[r2SCAN] CaRhIrSi2 (I-4m2): average interband ε₂ between 800 and 2500 nm = 20